DFT results

- niobium tungsten molybdenum sulfide (NbW₂MoS₈) in Pmm2, #25: r2SCAN+D3(BJ) computed electronic band gap 0.00 eV